{"formula": "C40 VSi2", "sg": "P6422", "case": "(11-20) surface, 7.6 Å film", "xc": "PET-OMat-S (machine-learned potential)", "surface energy [J m⁻²]": 2.1}
{"formula": "B5SbAs4", "sg": "R3m", "case": "(11-20) face, film thickness 5.2 Å", "xc": "DFT-r2SCAN", "surface energy [J m⁻²]": 1.4}
{"formula": "InGeTe2", "sg": "R-3m", "case": "(11-20) face, film thickness 4.3 Å", "xc": "DFT-PBEsol", "surface energy [J m⁻²]": 0.3}
{"formula": "HfZrAsP", "sg": "P-3m1", "case": "(11-20) surface, 5.5 Å film", "xc": "DFT-HSE06", "remark": "doubtful: it includes the strain energy of another functional's geometry", "surface energy [J m⁻²]": 1.7}
{"formula": "Pd6SnSb2", "sg": "P-62m", "case": "(10-10) face, film thickness 12.9 Å", "xc": "MS-PBEl", "remark": "doubtful: it includes the strain energy of another functional's geometry", "surface energy [J m⁻²]": 1.1}
{"formula": "HfNbSn", "sg": "I4/mmm", "case": "(100) surface, 6.0 Å film", "xc": "DFT-r2SCAN", "surface energy [J m⁻²]": 2.0}
{"formula": "Ca5Au2", "sg": "C2/c", "case": "(0 0 1) face, film thickness 3.8 Å", "xc": "r2SCAN+D3(BJ)-ATM", "surface energy [J m⁻²]": 0.7}
{"formula": "Te", "sg": "Pm-3m", "case": "(0 0 1) face, film thickness 9.5 Å", "xc": "HSE12s+SOC", "remark": "doubtful: it includes the strain energy of another functional's geometry", "surface energy [J m⁻²]": 0.1}
{"formula": "Ti3MoAl2", "sg": "P-3m1", "case": "(10-10) surface, 3.9 Å film", "xc": "DFT (LDA)", "remark": "doubtful: it includes the strain energy of another functional's geometry", "surface energy [J m⁻²]": 2.5}
{"formula": "SrZn", "sg": "Pnma", "case": "(0 0 1) face, film thickness 6.2 Å", "xc": "r2SCAN-L", "remark": "doubtful: it includes the strain energy of another functional's geometry", "surface energy [J m⁻²]": 0.5}
{"formula": "Ti2Ni2Al", "sg": "P4/mbm", "case": "(1 0 1) face, film thickness 9.6 Å", "xc": "vdW-DF-cx", "remark": "doubtful: it includes the strain energy of another functional's geometry", "surface energy [J m⁻²]": 2.6}
{"formula": "NiV2O6", "sg": "C2/c", "case": "(001) surface, 8.0 Å film", "xc": "r2SCAN+rVV10", "remark": "doubtful: it includes the strain energy of another functional's geometry", "surface energy [J m⁻²]": 1.1}